Calculated properties

1. V_N near the h-BN/1L-MoS2 interface, 1.8 Å into the h-BN from interface 1, total charge +2, reaction: H in the N vacancy → the vacancy + H on a nearby anion: HISS + transition-state theory with a kT/h prefactor (remark: one path at one site in one model; more than one step, with one saddle converged; not checked against measurements) log10(k_f/s⁻¹) with zero-point energy correction at 125 °C -7.9, log10(k_f/s⁻¹) with zero-point energy correction at 400 °C 0.8, log10 of the ZPE-corrected reverse rate constant in s⁻¹ at 125 °C 4.0, log10 of the ZPE-corrected reverse rate constant in s⁻¹ at 400 °C 7.9
2. O vacancy near the interface of amorphous HfO2 on monolayer WS2, 1.1 Å into the amorphous HfO2 from interface 1, total charge +1, reaction: H in the O vacancy → the vacancy + H on a nearby anion: HSE06+D3(BJ) + transition-state theory with a kT/h prefactor (remark: one path at one site in one model; not checked against measurements) log10(k_f/s⁻¹) with zero-point energy correction at 125 °C -23.7, log10(k_f/s⁻¹) with zero-point energy correction at 400 °C -8.5, log10 of the ZPE-corrected reverse rate constant in s⁻¹ at 125 °C 6.1, log10 of the ZPE-corrected reverse rate constant in s⁻¹ at 400 °C 9.1
3. a-SiO2/a-InGaZnO4 interface with a nearby oxygen vacancy, 6.3 Å into the amorphous InGaZnO4 from interface 2, total charge +1, reaction: H in the O vacancy → the vacancy + H on a nearby anion: HSE06 + transition-state theory with a kT/h prefactor (remark: one path at one site in one model; not checked against measurements) log10(k_f/s⁻¹) with zero-point energy correction at 125 °C -4.2, log10(k_f/s⁻¹) with zero-point energy correction at 400 °C 3.0, log10 of the ZPE-corrected reverse rate constant in s⁻¹ at 125 °C 4.1, log10 of the ZPE-corrected reverse rate constant in s⁻¹ at 400 °C 7.9
4. Si-centred dangling bond with O₂Si back-bonds near the interface of SiO2 on Si(001), model #2, 0.9 Å into the amorphous SiO2 from interface 1, total charge 0, reaction: Si-H + HF → Si-F + H2: RPBE + transition-state theory with a kT/h prefactor (remark: one path at one site in one model; the reactants have a lower arrangement; not checked against measurements) log10(k_f/s⁻¹) with zero-point energy correction at 125 °C -1.8, log10(k_f/s⁻¹) with zero-point energy correction at 400 °C 4.4
5. an As dangling bond (backed by one As, one Ga and one In) near the interface of Al2O3 on As-terminated In0.5Ga0.5As(001), 1.4 Å into the In0.5Ga0.5As from interface 2, the lower As-terminated (001) face of In0.5Ga0.5As against Al2O3, total charge 0, reaction: As-H → bare As + H in a nearby bond: RPBE + transition-state theory with a kT/h prefactor (remark: one path at one site in one model; the bonds that change differ from those named; the reactants have a lower arrangement; not checked against measurements) log10(k_f/s⁻¹) with zero-point energy correction at 125 °C 8.3, log10(k_f/s⁻¹) with zero-point energy correction at 400 °C 10.4
6. a Ga dangling bond (backed by three N) near the interface of Si3N4 on the polar faces of GaN, 0.6 Å into the GaN from interface 1, the Ga face, (0001), of GaN against Si3N4, total charge 0, reaction: among the atoms of Ga-H + HF, a step that breaks Ga-H, Ga-F, Si-F and N-H and forms Ga-F and H-H: HISS + transition-state theory with a kT/h prefactor (remark: one path at one site in one model; a more direct path may be much lower; not checked against measurements) log10(k_f/s⁻¹) with zero-point energy correction at 125 °C -6.3, log10(k_f/s⁻¹) with zero-point energy correction at 400 °C 1.8, log10 of the ZPE-corrected reverse rate constant in s⁻¹ at 125 °C 0.2, log10 of the ZPE-corrected reverse rate constant in s⁻¹ at 400 °C 5.6
7. Si dangling bond with two C back-bonds and one N back-bond near the nitridated SiO₂/4H-SiC(112̄0) interface, 0.6 Å into the 4H-SiC from interface 2, total charge 0, reaction: Si• + HF → Si-F + H: RPBE + transition-state theory with a kT/h prefactor (remark: one path at one site in one model; not checked against measurements) log10(k_f/s⁻¹) with zero-point energy correction at 125 °C 7.1, log10(k_f/s⁻¹) with zero-point energy correction at 400 °C 9.7, log10 of the ZPE-corrected reverse rate constant in s⁻¹ at 125 °C -6.0, log10 of the ZPE-corrected reverse rate constant in s⁻¹ at 400 °C 2.0
8. an O vacancy near the interface of amorphous Al2O3 on amorphous InGa3Zn2O8, 2.6 Å into the amorphous InGa3Zn2O8 from interface 1, total charge 0, reaction: the O vacancy + H2 → 2 H on its cations: r2SCAN+rVV10 + transition-state theory with a kT/h prefactor (remark: one path at one site in one model; not checked against measurements) log10(k_f/s⁻¹) with zero-point energy correction at 125 °C 0.9, log10(k_f/s⁻¹) with zero-point energy correction at 400 °C 6.1, log10 of the ZPE-corrected reverse rate constant in s⁻¹ at 125 °C -0.4, log10 of the ZPE-corrected reverse rate constant in s⁻¹ at 400 °C 5.3
9. an O vacancy near the interface of amorphous HfO2 on amorphous InGa3Zn2O8, 2.0 Å into the amorphous HfO2 from interface 1, total charge +2, reaction: H in the O vacancy + H on a nearby anion → the vacancy + H2: r2SCAN + transition-state theory with a kT/h prefactor (remark: one path at one site in one model; not checked against measurements) log10(k_f/s⁻¹) with zero-point energy correction at 125 °C 5.6, log10(k_f/s⁻¹) with zero-point energy correction at 400 °C 8.8, log10 of the ZPE-corrected reverse rate constant in s⁻¹ at 125 °C 7.4, log10 of the ZPE-corrected reverse rate constant in s⁻¹ at 400 °C 9.9
10. regular Hf–O bond near the interface between amorphous In3GaZn2O8 and amorphous HfO2 on top of it, 1.7 Å into the amorphous HfO2 from interface 1, total charge 0, reaction: among the atoms of Hf-O + H2, a step that breaks Zn-O and H-H and forms In-H, Zn-O and O-H: HISS + transition-state theory with a kT/h prefactor (remark: one path at one site in one model; a more direct path may be much lower; not checked against measurements) log10(k_f/s⁻¹) with zero-point energy correction at 125 °C 7.8, log10(k_f/s⁻¹) with zero-point energy correction at 400 °C 10.1, log10 of the ZPE-corrected reverse rate constant in s⁻¹ at 125 °C 5.6, log10 of the ZPE-corrected reverse rate constant in s⁻¹ at 400 °C 8.8
11. Si dangling bond backed by two Si and one Ge near the SiO2/Si0.75Ge0.25(110) interface, with the Si0.75Ge0.25 strained to Si, 0.8 Å into the Si0.75Ge0.25 from interface 2, total charge 0, reaction: Si• + H2 → Si-H + H: r2SCAN+rVV10 + transition-state theory with a kT/h prefactor (remark: one path at one site in one model; the released atom ends up bonded, not free; the same calculation in HSE06 missed its lab check) log10(k_f/s⁻¹) with zero-point energy correction at 125 °C 1.9, log10(k_f/s⁻¹) with zero-point energy correction at 400 °C 6.6, log10 of the ZPE-corrected reverse rate constant in s⁻¹ at 125 °C 10.8, log10 of the ZPE-corrected reverse rate constant in s⁻¹ at 400 °C 11.9
12. Ge_2Si≡Ge• near SiO2 on relaxed Si0.25Ge0.75(001), 0.5 Å into the Si0.25Ge0.75 from interface 2, total charge +1, reaction: Ge-H + H on an anion → bare Ge + H2: r2SCAN + transition-state theory with a kT/h prefactor (remark: one path at one site in one model; the same calculation in HSE06 missed its lab check) log10(k_f/s⁻¹) with zero-point energy correction at 125 °C 8.3, log10(k_f/s⁻¹) with zero-point energy correction at 400 °C 10.4, log10 of the ZPE-corrected reverse rate constant in s⁻¹ at 125 °C 9.0, log10 of the ZPE-corrected reverse rate constant in s⁻¹ at 400 °C 10.8
13. Si2N2O on Si(001), Si dangling bond (backed by three Si, a centre of the Pb family) near the interface, 0.8 Å into the Si from interface 1, total charge 0, reaction: Si• + H2 → Si-H + H: LC-ωPBE + transition-state theory with a kT/h prefactor (remark: one path at one site in one model; the released atom ends up bonded, not free; an end point may not be fully relaxed; the same calculation in HSE06 missed its lab check) log10(k_f/s⁻¹) with zero-point energy correction at 125 °C 3.7, log10(k_f/s⁻¹) with zero-point energy correction at 400 °C 7.7
14. V_O near the orthorhombic Hf0.5Zr0.5O2(100)/amorphous Al2O3 interface, 0.0 Å into the amorphous Al2O3 from interface 1, total charge +1, reaction: H in the O vacancy → the vacancy + H on a nearby anion: HISS + transition-state theory with a kT/h prefactor (remark: one path at one site in one model; not checked against measurements) log10(k_f/s⁻¹) with zero-point energy correction at 125 °C -24.2, log10(k_f/s⁻¹) with zero-point energy correction at 400 °C -8.8
15. an O vacancy near the interface of amorphous Al2O3 on ZnO(11-20), 0.5 Å into the ZnO from interface 1, total charge 0, reaction: the O vacancy + H2 → 2 H on its cations: RPBE + transition-state theory with a kT/h prefactor (remark: one path at one site in one model; the H2 is bound to the site; not checked against measurements) log10(k_f/s⁻¹) with zero-point energy correction at 125 °C 4.2, log10(k_f/s⁻¹) with zero-point energy correction at 400 °C 8.0, log10 of the ZPE-corrected reverse rate constant in s⁻¹ at 125 °C -3.7, log10 of the ZPE-corrected reverse rate constant in s⁻¹ at 400 °C 3.3
16. near-interface O vacancy in a-Al2O3/β-Ga2O3(-201), 1.1 Å into the amorphous Al2O3 from interface 1, total charge +2, reaction: H in the O vacancy + H on a nearby anion → the vacancy + H2: HISS + transition-state theory with a kT/h prefactor (remark: one path at one site in one model; the reactants have a lower arrangement; not checked against measurements) log10(k_f/s⁻¹) with zero-point energy correction at 125 °C 7.9, log10(k_f/s⁻¹) with zero-point energy correction at 400 °C 10.2
17. near-interface O vacancy in HfO2/SiO2/strained Si0.75Ge0.25(001) (in-plane lattice constant of Si), 2.6 Å into the amorphous SiO2 from interface 1, the upper (001) face of Si0.75Ge0.25 against SiO2, total charge 0, reaction: among the atoms of Si-Si + H2, a step that breaks H-H and forms Hf-O, Si-H and Si-H: HSE06 + transition-state theory with a kT/h prefactor (remark: one path at one site in one model; a more direct path may be much lower; the reactants have a lower arrangement; not checked against measurements) log10(k_f/s⁻¹) with zero-point energy correction at 125 °C -6.0, log10(k_f/s⁻¹) with zero-point energy correction at 400 °C 2.0
18. regular Al-O bond near the interface of Al2O3 on GaN(0001), 1.6 Å into the amorphous Al2O3 from interface 1, the Ga face, (0001), of GaN against Al2O3, total charge 0, reaction: Al-O + H2O → Al-OH + H-O: HISS + transition-state theory with a kT/h prefactor (remark: one path at one site in one model; the bonds that change differ from those named; more than one step, with one saddle converged; not checked against measurements) log10(k_f/s⁻¹) with zero-point energy correction at 125 °C 0.5, log10(k_f/s⁻¹) with zero-point energy correction at 400 °C 5.8, log10 of the ZPE-corrected reverse rate constant in s⁻¹ at 125 °C 6.4, log10 of the ZPE-corrected reverse rate constant in s⁻¹ at 400 °C 9.3
19. a-Al2O3/a-In3GaZn2O8 interface with a nearby oxygen vacancy, 5.2 Å into the amorphous Al2O3 from interface 1, total charge +1, reaction: H in the O vacancy → the vacancy + H on a nearby anion: HSE06 + transition-state theory with a kT/h prefactor (remark: one path at one site in one model; may include a change elsewhere in the stack; not checked against measurements) log10(k_f/s⁻¹) with zero-point energy correction at 125 °C -30.9, log10(k_f/s⁻¹) with zero-point energy correction at 400 °C -12.8, log10 of the ZPE-corrected reverse rate constant in s⁻¹ at 125 °C -3.5, log10 of the ZPE-corrected reverse rate constant in s⁻¹ at 400 °C 3.4
20. N dangling bond (backed by two Si) near the interface of Si4O5N2 on Si(001), 4.6 Å into the amorphous Si4O5N2 from interface 2, total charge 0, reaction: N-H → bare N + H on a nearby anion: HSE06 + transition-state theory with a kT/h prefactor (remark: one path at one site in one model; not checked against measurements) log10(k_f/s⁻¹) with zero-point energy correction at 125 °C -20.1, log10(k_f/s⁻¹) with zero-point energy correction at 400 °C -6.4, log10 of the ZPE-corrected reverse rate constant in s⁻¹ at 125 °C 7.8, log10 of the ZPE-corrected reverse rate constant in s⁻¹ at 400 °C 10.1
21. silicon dangling bond with two Si neighbors and one O neighbor, near the interface between Si(001) and HfO2, 0.4 Å into the Si from interface 1, the upper (001) face of Si against HfO2, total charge 0, reaction: Si-H → bare Si + H on a nearby anion: r2SCAN + transition-state theory with a kT/h prefactor (remark: one path at one site in one model; the same calculation in HSE06 missed its lab check) log10(k_f/s⁻¹) with zero-point energy correction at 125 °C -7.9, log10(k_f/s⁻¹) with zero-point energy correction at 400 °C 0.8
22. N dangling bond (back-bonded to two Ga and one Al) near the Al2O3/Al0.25Ga0.75N(0001) interface, 1.1 Å into the Al0.25Ga0.75N from interface 2, the N face, (000-1), of Al0.25Ga0.75N against Al2O3, total charge 0, reaction: N-H + H′2 → N-H′ + HH′: r2SCAN+rVV10 + transition-state theory with a kT/h prefactor (remark: one path at one site in one model; not checked against measurements) log10(k_f/s⁻¹) with zero-point energy correction at 125 °C -18.1, log10(k_f/s⁻¹) with zero-point energy correction at 400 °C -5.2, log10 of the ZPE-corrected reverse rate constant in s⁻¹ at 125 °C -18.1, log10 of the ZPE-corrected reverse rate constant in s⁻¹ at 400 °C -5.2
23. N3≡Ga• dangling bond near the SiO2/Al0.25Ga0.75N polar-face interfaces, 0.6 Å into the Al0.25Ga0.75N from interface 1, the metal face, (0001), of Al0.25Ga0.75N against SiO2, total charge 0, reaction: Ga• + H2 → Ga-H + H: LC-ωPBE + transition-state theory with a kT/h prefactor (remark: one path at one site in one model; the H2 is bound to the site; the released atom ends up bonded, not free; not checked against measurements) log10(k_f/s⁻¹) with zero-point energy correction at 125 °C -1.1, log10(k_f/s⁻¹) with zero-point energy correction at 400 °C 4.8, log10 of the ZPE-corrected reverse rate constant in s⁻¹ at 125 °C 0.0, log10 of the ZPE-corrected reverse rate constant in s⁻¹ at 400 °C 5.5
24. ordinary Si-Si bond close to the interface of SiO2 with Si0.5Ge0.5(001) coherently strained to Si, 1.6 Å into the Si0.5Ge0.5 from interface 1, total charge 0, reaction: Si-Si + H2 → Si-H + H-Si: HISS + transition-state theory with a kT/h prefactor (remark: one path at one site in one model; the reactants have a lower arrangement; not checked against measurements) log10(k_f/s⁻¹) with zero-point energy correction at 125 °C -9.9, log10(k_f/s⁻¹) with zero-point energy correction at 400 °C -0.4
25. near-interface Si dangling bond with one Ge and two Si back-bonds under HfO2/SiO2 on Si-strained Si0.5Ge0.5(001), 0.6 Å into the Si0.5Ge0.5 from interface 4, the lower (001) face of Si0.5Ge0.5 against SiO2, total charge 0, reaction: Si• + H2 → Si-H + H: RPBE + transition-state theory with a kT/h prefactor (remark: one path at one site in one model; the released atom ends up bonded, not free; the same calculation in HSE06 missed its lab check) log10(k_f/s⁻¹) with zero-point energy correction at 125 °C 1.3, log10(k_f/s⁻¹) with zero-point energy correction at 400 °C 6.3
26. regular In–O bond near the interface between amorphous InGaZn4O7 and amorphous HfO2 on top of it, 0.7 Å into the amorphous InGaZn4O7 from interface 2, total charge 0, reaction: among the atoms of In-O + H2O, a step that breaks Zn-O, O-Hf, Hf-O, Hf-O and O-H and forms In-O, Zn-O, Hf-O and O-H: RPBE + transition-state theory with a kT/h prefactor (remark: one path at one site in one model; a more direct path may be much lower; not checked against measurements) log10(k_f/s⁻¹) with zero-point energy correction at 125 °C 8.7, log10(k_f/s⁻¹) with zero-point energy correction at 400 °C 10.7, log10 of the ZPE-corrected reverse rate constant in s⁻¹ at 125 °C 7.1, log10 of the ZPE-corrected reverse rate constant in s⁻¹ at 400 °C 9.7
27. As DB (neighbors: 2 Ga, 1 Al) near the Al2O3/GaAs(001) interface (As-terminated GaAs), 1.0 Å into the GaAs from interface 2, the lower As-terminated (001) face of GaAs against Al2O3, total charge 0, reaction: As• + H2 → As-H + H: HISS + transition-state theory with a kT/h prefactor (remark: one path at one site in one model; the released atom ends up bonded, not free; not checked against measurements) log10(k_f/s⁻¹) with zero-point energy correction at 125 °C 5.2, log10(k_f/s⁻¹) with zero-point energy correction at 400 °C 8.6
28. N3≡Ga• dangling bond near the SiO2/GaN polar-face interfaces, 0.7 Å into the GaN from interface 1, the Ga face, (0001), of GaN against SiO2, total charge 0, reaction: among the atoms of Ga• + HF, a step that breaks N-Ga, Ga-F and O-H and forms Ga-H, Ga-F and Ga-O: r2SCAN + transition-state theory with a kT/h prefactor (remark: one path at one site in one model; a more direct path may be much lower; more than one step, with one saddle converged; not checked against measurements) log10(k_f/s⁻¹) with zero-point energy correction at 125 °C -7.2, log10(k_f/s⁻¹) with zero-point energy correction at 400 °C 1.3, log10 of the ZPE-corrected reverse rate constant in s⁻¹ at 125 °C 6.6, log10 of the ZPE-corrected reverse rate constant in s⁻¹ at 400 °C 9.4
29. N3≡Si• dangling bond near the Si3N4/Al0.25Ga0.75N polar-face interfaces, 1.0 Å into the amorphous Si3N4 from interface 2, the N face, (000-1), of Al0.25Ga0.75N against Si3N4, total charge 0, reaction: among the atoms of Si• + HCl, a step that breaks N-Si and Si-H and forms N-H and Si-Cl: HSE06 + transition-state theory with a kT/h prefactor (remark: one path at one site in one model; a more direct path may be much lower; the dangling bond's spin starts on another atom; not checked against measurements) log10(k_f/s⁻¹) with zero-point energy correction at 125 °C -0.2, log10(k_f/s⁻¹) with zero-point energy correction at 400 °C 5.4
30. a-Al2O3/a-InGaZnO4 interface with a nearby oxygen vacancy, 6.6 Å into the amorphous InGaZnO4 from interface 2, total charge +1, reaction: H in the O vacancy → the vacancy + H on a nearby anion: r2SCAN + transition-state theory with a kT/h prefactor (remark: one path at one site in one model; not checked against measurements) log10(k_f/s⁻¹) with zero-point energy correction at 125 °C -5.6, log10(k_f/s⁻¹) with zero-point energy correction at 400 °C 2.2, log10 of the ZPE-corrected reverse rate constant in s⁻¹ at 125 °C -1.6, log10 of the ZPE-corrected reverse rate constant in s⁻¹ at 400 °C 4.5
31. regular Si–O bond near the interface between amorphous SiO2 and amorphous ZrO2 on top of it, 1.4 Å into the amorphous SiO2 from interface 1, total charge 0, reaction: Si-O + H2 → Si-H + H-O: r2SCAN+rVV10 + transition-state theory with a kT/h prefactor (remark: one path at one site in one model; not checked against measurements) log10(k_f/s⁻¹) with zero-point energy correction at 125 °C -38.3, log10(k_f/s⁻¹) with zero-point energy correction at 400 °C -17.1
32. near-interface O vacancy in a-SiO2/β-Ga2O3(-201), 1.0 Å into the β-Ga2O3 from interface 1, total charge +1, reaction: H in the O vacancy → the vacancy + H on a nearby anion: HISS + transition-state theory with a kT/h prefactor (remark: one path at one site in one model; not checked against measurements) log10(k_f/s⁻¹) with zero-point energy correction at 125 °C -9.7, log10(k_f/s⁻¹) with zero-point energy correction at 400 °C -0.2, log10 of the ZPE-corrected reverse rate constant in s⁻¹ at 125 °C -18.0, log10 of the ZPE-corrected reverse rate constant in s⁻¹ at 400 °C -5.1